DFT results

M-phase (P21/c) Hf0.5Zr0.5O2 (-111) film with 6 layers of metal ions and vacuum on both sides, Hf and Zr in alternate planes, bare, doped with 1 La for Hf and 1 F for O per 44 Å² cell, dopants in the outermost cation layer by r2SCAN+rVV10 (remark: not checked against measurements; the k-mesh can miss a band edge) → ionisation energy (face near the dopants) 5.91 eV, ionisation energy (far face) 6.83 eV, electron affinity (face near the dopants) 1.98 eV, electron affinity (far face) 2.90 eV, calculated band gap (counting any surface states) 3.9 eV
freestanding (010)-oriented ZrO2 thin film 6 cation layers thick, cut from the ferroelectric orthorhombic Pca2_1 phase, polarization along c, H2O adsorbed on both sides, 4 per side per 27 Å² surface cell by HSE06 on r2SCAN+rVV10 geometries (remark: this method missed its lab check; some molecules are loosely bound and turn easily; sensitive to the arrangement of H; the k-mesh can miss a band edge) → ionisation energy (from the bulk band edge, mean of both faces) 8.68 eV
freestanding (10-10)-oriented film of wurtzite GaN (P63mc, 6 cation layers thick), 2×1 surface cell, no adsorbates by r2SCAN+rVV10 (remark: the same calculation in HSE06 missed its lab check; the k-mesh can miss a band edge) → ionisation energy (from the bulk band edge, mean of both faces) 6.05 eV
substrate-free TiO2 film (tetragonal rutile, P42/mnm) with (001) orientation and 10 layers of cations, 2 by 2 cell, top and bottom faces each with 3 × (peroxidic O added) per 84 Å² cell by one-shot HSE06 on r2SCAN+rVV10 orbitals and geometries (remark: this method missed its lab check; the k-mesh can miss a band edge) → ionisation energy (from the bulk band edge, mean of both faces) 7.74 eV
M-phase (P21/c) Hf0.5Zr0.5O2 (-111) film with 6 layers of metal ions and vacuum on both sides, alternating Hf/Zr cation planes, unpassivated, 2 Lu_Hf + 1 V_O per 44 Å² surface cell, dopants in the subsurface (second) cation layer by r2SCAN+rVV10 (remark: not checked against measurements; includes a move of the O vacancy to the surface; the k-mesh can miss a band edge; 4f levels left out) → ionisation energy (face near the dopants) 6.06 eV, ionisation energy (far face) 6.82 eV, electron affinity (face near the dopants) 2.16 eV, electron affinity (far face) 2.92 eV, calculated band gap (counting any surface states) 3.9 eV
C2/m β-Ga2O3 as a free-standing (100) film of 6 cation layers, indexed using lattice parameters 12.2, 3.0 and 5.8 Å, 2×1 simulation cell, 5 H2O per 35 Å² added to each of the two surfaces by one-shot HSE06 on r2SCAN+rVV10 orbitals and geometries (remark: this method missed its lab check; some molecules are loosely bound and turn easily; sensitive to the arrangement of H; the k-mesh can miss a band edge) → ionisation energy (from the bulk band edge, face with the higher vacuum level) 6.60 eV, ionisation energy (from the bulk band edge, face with the lower vacuum level) 6.54 eV
freestanding (111)-oriented HfO2 thin film 5 cation layers thick, cut from the ferroelectric orthorhombic Pca2_1 phase, polar axis [001], F-substituted surfaces, 4 O per 45 Å² on each face exchanged for 2 F apiece by r2SCAN+rVV10 (remark: not checked against measurements; the k-mesh can miss a band edge) → ionisation energy (polarization's negative face) 8.70 eV, electron affinity (polarization's negative face) 4.52 eV
free-standing fluorite-type CeO2 (Fm-3m) nanosheet with (111) faces and 6 cation layers, bare 1×2 supercell of 102 Å² with 2 Gd substituting for Ce and 1 O vacancy, dopants in cation layer 2 from the surface by one-shot HSE06 on r2SCAN+rVV10 orbitals and geometries (remark: not checked against measurements; the k-mesh can miss a band edge; 4f levels left out) → ionisation energy (face near the dopants) 6.73 eV, ionisation energy (far face) 7.18 eV
free-standing fluorite-type CeO2 (Fm-3m) nanosheet with (100) faces and 4 cation layers, bare surfaces by one-shot HSE06 on r2SCAN+rVV10 orbitals and geometries (remark: not checked against measurements; the k-mesh can miss a band edge) → ionisation energy (mean of both faces) 7.70 eV
a free-standing (100) film of 6 cation layers cut from non-polar orthorhombic (Pbcn) Hf0.5Zr0.5O2, indexed on a 4.9 × 5.7 × 5.2 Å cell, Hf and Zr in alternate planes, with 1 HF taken up on each face per 30 Å² cell by r2SCAN+rVV10 (remark: the same calculation in HSE06 missed its lab check; sensitive to the arrangement of H; the k-mesh can miss a band edge) → ionisation energy (from the bulk band edge, mean of both faces) 8.25 eV
freestanding (0001)-oriented film of wurtzite ZnO (P63mc, 6 cation layers thick), 2×2 cell, adsorbates: OH⁻ (positive face) and H⁺ (negative face), coverage 2 per 36 Å² on each face by one-shot HSE06 on r2SCAN+rVV10 orbitals and geometries (remark: this method missed its lab check; sensitive to the arrangement of H; the k-mesh can miss a band edge) → ionisation energy (from the bulk band edge, polarization's positive face) 5.38 eV, ionisation energy (from the bulk band edge, polarization's negative face) 5.91 eV